DFT-HSE06 predicts that Sc on Hf's site next to interstitial H in monoclinic HfO2 [P21/c] (charge +1, spin 1/2, about C1 symmetry, nucleus: O with 1 H at 1.84 Å, 2 Hf at 2.05 to 2.18 Å and 1 Sc at 2.11 Å, 2.69 Å from the atom with the most spin) has a ¹⁷O HFC principal value A_ii (lowest in magnitude) of -2.05 MHz, an intermediate-magnitude principal value of the ¹⁷O hyperfine tensor of -2.55 MHz, a ¹⁷O principal hyperfine coupling constant (largest in magnitude) of -38.9 MHz and a core-polarization contribution to the ¹⁷O isotropic hyperfine coupling constant of 10.3 MHz. DFT-HSE06 gives N on O's site next to N on O's site in theta-Al2O3 [C2/m] (charge +1, spin 1/2, on the O site with 3 Al at a mean 1.79 Å and the O site with 3 Al at a mean 1.79 Å, about C2h symmetry, nucleus: O with 4 Al at 1.76 to 2.00 Å, 2.61 Å from the atom with the most spin, mean of 4 alike) (remark: this charge is never the stable one) a ¹⁷O HFC principal value A_ii (lowest in magnitude) of 0.83 MHz, an intermediate-magnitude principal value of the ¹⁷O hyperfine tensor of 2.46 MHz, a ¹⁷O principal hyperfine coupling constant (largest in magnitude) of 3.02 MHz and a core-polarization contribution to the ¹⁷O isotropic hyperfine coupling constant of 0.34 MHz. DFT-HSE06 gives Mn on Zr's site in monoclinic ZrO2 [P21/c] (charge -1, spin 2, about C1 symmetry, nucleus: O with 1 Mn at 1.89 Å and 2 Zr at 2.06 to 2.15 Å, 1.89 Å from the atom with the most spin) a ¹⁷O HFC principal value A_ii (lowest in magnitude) of -0.46 MHz, an intermediate-magnitude principal value of the ¹⁷O hyperfine tensor of -1.21 MHz, a ¹⁷O principal hyperfine coupling constant (largest in magnitude) of 5.82 MHz and a core-polarization contribution to the ¹⁷O isotropic hyperfine coupling constant of -0.34 MHz. DFT-HSE06 predicts that an In-on-Ga substitution complexed with a Zn-on-Ga substitution in beta-gallium sesquioxide [C2/m] (charge 0, spin 1/2, on the Ga site with 4 O at a mean 1.84 Å and the Ga site with 6 O at a mean 2.00 Å, about Cs symmetry, nucleus: O with 2 Ga at 1.80 to 1.88 Å and 1 Zn at 1.88 Å, 2.98 Å from the atom with the most spin, mean of 2 alike) has a ¹⁷O HFC principal value A_ii (lowest in magnitude) of 1.03 MHz, an intermediate-magnitude principal value of the ¹⁷O hyperfine tensor of 1.15 MHz, a ¹⁷O principal hyperfine coupling constant (largest in magnitude) of -9.96 MHz and a core-polarization contribution to the ¹⁷O isotropic hyperfine coupling constant of 2.84 MHz. DFT-HSE06 gives a C-on-O substitution complexed with an Y-on-Zr substitution in ordered Hf0.5Zr0.5O2 [Pc] (polar orthorhombic phase, Hf and Zr in alternate (001) planes, charge 0, spin 1/2, on the O site with 2 Hf and 1 Zr at a mean 2.11 Å, about C1 symmetry, nucleus: O with 1 C at 1.42 Å, 2 Hf at 2.10 to 2.88 Å and 1 Zr at 2.19 Å, 1.42 Å from the atom with the most spin) (remark: this charge is never the stable one) a ¹⁷O HFC principal value A_ii (lowest in magnitude) of 7.11 MHz, an intermediate-magnitude principal value of the ¹⁷O hyperfine tensor of 8.53 MHz, a ¹⁷O principal hyperfine coupling constant (largest in magnitude) of -61.0 MHz and a core-polarization contribution to the ¹⁷O isotropic hyperfine coupling constant of 18.6 MHz.